Q: What does G0W0@r2SCAN + r2SCAN+rVV10 relaxation energies give for a Si substitutional on Mo (SiMo) in 2H-MoTe2 [P6_3/mmc, #194] (remark: a charge may not be stable; not converged with the cell's size; not checked against measurements)?
A: The transition level above valence band (-1/-2) is 0.98 eV.

Q: What does r2SCAN with HSE06 band edges give for the Ni interstitial (Ni_i) in β-Ga2O3 (remark: a lower state may be missing; less sure for a partly filled d or f shell; an unsure finite-size correction; the carriers may be the host's own; a charge may not be stable; the host's gap may be too narrow)?
A: The transition level above valence band (+4/+3) is 0.78 eV and the transition level below conduction band (+4/+3) is 3.41 eV.

Task: estimate the DD-RSH-CAM result for interstitial Mo in monoclinic HfO2 [P21/c] (remark: a lower state may be missing; less sure for a partly filled d or f shell; this method missed its lab check).
Answer: transition level above valence band (+5/+4) 1.77 eV, transition level below conduction band (+5/+4) 5.01 eV, transition level above valence band (+4/+3) 2.63 eV, transition level below conduction band (+4/+3) 4.15 eV, transition level above valence band (+3/+2) 3.34 eV and transition level below conduction band (+3/+2) 3.44 eV

Q: What does DD-RSH-CAM give for a La substitutional on Y (LaY) in monoclinic YAl3N4 [Cm, #8] (atomically ordered alloy) (remark: less sure for a partly filled d or f shell; a charge may not be stable; the carriers may be the host's own)?
A: The transition level above valence band (+2/+1) is 0.02 eV and the transition level below conduction band (+2/+1) is 4.25 eV.

Q: What does dielectric-dependent range-separated hybrid r2SCAN give for In adatom on free-standing monolayer h-BN (remark: the electrons may not be bound; such values missed their lab check)?
A: The transition level above valence band (0/-1) is 6.80 eV and the transition level relative to the vacuum level (0/-1) is -1.04 eV.

Q: What does PBEsol on r2SCAN geometries give for an interstitial Rh in 42% H a-SiC:H (averaged over the lowest-energy site in each cell) (remark: not checked against measurements; the glass is a bond-switching model; charge or spin leaves the guest in some cells; a charge between them is left out, as it didn't stay on the guest; inside a band)?
A: The transition level above valence band (+3/+1) is -0.67 eV.

Q: What does r2SCAN with HSE06 band edges give for a Sb substitutional on Al (SbAl) in monoclinic ordered In0.125Al0.875N [Cm, #8] (atomically ordered alloy, substitution at the 2a Wyckoff site, 4 neighbouring N atoms, average site–N distance 1.91 Å) (remark: a charge may not be stable; the host's gap may be too narrow)?
A: The transition level above valence band (0/-1) is 4.45 eV and the transition level below conduction band (0/-1) is 0.08 eV.

Task: estimate the DD-r2SCAN result for the vacancy–Na complex (VO–NaMg) in MgO (minimum-energy configuration at every charge state) (remark: not checked against measurements).
Answer: transition level above valence band (0/-1) 5.72 eV, pressure coefficient of the transition level's height above the valence band (0/-1) 9 meV/GPa and pressure coefficient of the transition level's depth below the conduction band (0/-1) 56 meV/GPa

Q: What does PBEsol on r2SCAN geometries give for an extra Cu atom in amorphous phosphosilicate with eight Si per P (averaged over the lowest-energy site in each cell) (remark: not checked against measurements; the glass is a bond-switching model)?
A: The transition level above valence band (+2/+1) is 0.02 eV and the transition level above valence band (+1/-1) is 3.19 eV.

Q: What does r2SCAN with HSE06 band edges + a hydrogenic model with r2SCAN's band mass give for F on O's site in cubic SrTiO3 [Pm-3m] (remark: the host's gap is unsure; this method missed its lab check)?
A: The transition level above valence band (+1/0) is 3.33 eV and the transition level below conduction band (+1/0) is 0.00 eV.

Q: What does r2SCAN with HSE06 band edges give for Sb on C's site in 4H-SiC [P63mc] (on the 2b site with 4 Si neighbours at a mean 1.88 Å) (remark: may be too deep; the host's gap may be too narrow; only probably shallow; this method missed its lab check)?
A: The transition level above valence band (+1/0) is 3.03 eV and the transition level below conduction band (+1/0) is 0.11 eV.

Task: estimate the G0W0@r2SCAN + r2SCAN relaxation energies result for an Ag substitutional on Zr (AgZr) in tetragonal ZrO2 [P4_2/nmc, #137] (remark: less sure for a partly filled d or f shell; a charge may not be stable; the host's gap may be too narrow; not converged with the cell's size; not checked against measurements).
Answer: transition level above valence band (+1/0) 1.35 eV and transition level above valence band (0/-1) 1.38 eV